Simulation summary

| formula | system | theory | remark | result |
|---|---|---|---|---|
| In-Zn-O in the amorphous phase (In:Zn at. ratio 2:1) | 11 non-hydroxyl O atoms (those within 4 Å of the defect) at interstitial H (charge +1; as a hydroxyl; nearest metals Zn at 2.4 Å, In at 2.5 Å, Zn at 2.5 Å, In at 2.9 Å and Zn at 3.1 Å) | r²SCAN | not checked against measurements; a learned potential made the glass; without the cell's charged background, about 0.2 eV higher per unit of positive charge | mean initial-state O 1s core-level shift (CLS) in binding energy vs. the same atoms without the defect 0.15 eV |
| chlorine transfer to the surface (Si2Cl6* → SiCl2SiCl3* + Cl*) on Si-terminated NbSi2(10-12) with an initial Si adatom density of 13.7 nm⁻² | slab cell with a surface area of 1.53 nm² | rev-vdW-DF2 | this method missed its lab check on clean surfaces' barriers; the layer has a lower arrangement that the search missed | energy barrier for the surface reaction from the adsorbed initial state 0.23 eV; energy of the activated complex relative to the reactant in the gas phase -0.38 eV |
| In-Ga-O in the amorphous phase (In:Ga at. ratio 2:1) | H atom (neighbours Ga at 1.60 Å (which has 3 O), Ga at 2.05 Å (4 O); nearest O at 2.52 and 2.68 Å) at an O vacancy holding one H (charge 0; as H on metal; the missing O was bonded to 2 In and 2 Ga; nearest metals Ga at 1.9 Å, Ga at 2.1 Å, In at 2.2 Å, In at 2.6 Å and Ga at 3.4 Å) | r²SCAN | not checked against measurements; a learned potential made the glass; the structure isn't a minimum in HSE06; it may ionize in a larger cell; this form is never the stable one in HSE06 | ¹H isotropic hyperfine coupling constant 32.9 MHz; smallest-magnitude principal value of the ¹H hyperfine tensor 26.0 MHz; ¹H A-tensor principal value (middle by absolute value) 26.8 MHz; largest-magnitude principal value of the ¹H hyperfine tensor 45.7 MHz |
| monoclinic hafnium dioxide | Ni interstitial defect (Ni_i), total magnetic moment 0 μB for q = +2 and 1 μB for q = +1 | r²SCAN | from an extrapolated curve; such barriers missed their lab check, and real ones can be far lower | classical electron capture barrier at charge +2 from the configuration coordinate diagram 0.42 eV |
| zinc monoxide | Pd on the Zn site (PdZn), charge +2, spin 1, about C3v symmetry, nucleus: Zn with 4 O at 1.94 to 2.01 Å, 3.37 Å from the atom with the most spin, mean of 6 alike | DD-PBE0 on HSE06 geometries | - | CQ(⁶⁷Zn) 16.9 MHz; net spin within the atom's Voronoi cell 0.009 electrons |
| Ga-Zn-O in the amorphous phase (Ga:Zn at. ratio 2:1) | O atom (bonded to 2 Ga and 1 Zn at 1.80 to 1.97 Å), quenched, defect-free, sample ID 7 | r²SCAN | such values missed their lab check; a learned potential made the glass | C_Q(¹⁷O) 4.96 MHz; electric-field-gradient (EFG) asymmetry η 0.33 |
| reaction Ti(C6H6)2* → Ti(cyclo[CCHCHCHCHCH])(C6H6)* + H* on Si-terminated C54-TiSi2(111) precovered with 1.7 C6H6 per nm² | slab cell with a surface area of 1.82 nm² | harmonic transition-state theory on rev-vdW-DF2 | this method missed its lab check on clean surfaces' barriers; the barrier may be too low, as DFT didn't follow the whole path; any barrier to entering the layer is left out; may be too fast, as any rise to the separated fragments isn't counted | common logarithm of the reaction probability per surface collision from the gas phase at 300 °C, layer blocking not included -0.1 |
| In-Zn-O in the amorphous phase (In:Zn at. ratio 5:1) | O atom (neighbours Zn at 1.98 Å (which has 4 O), In at 2.22 Å (5 O), In at 2.27 Å (6 O), In at 2.29 Å (5 O); 2.83 Å from the defect) at interstitial H (charge -1; as H on metal; nearest metals In at 1.7 Å, In at 2.5 Å, In at 3.1 Å, In at 3.3 Å and In at 3.4 Å) | r²SCAN | such values missed their lab check; a learned potential made the glass; usually not the lowest form at this charge; includes a lasting rearrangement of the glass | C_Q(¹⁷O) 3.80 MHz; electric-field-gradient (EFG) asymmetry η 0.32 |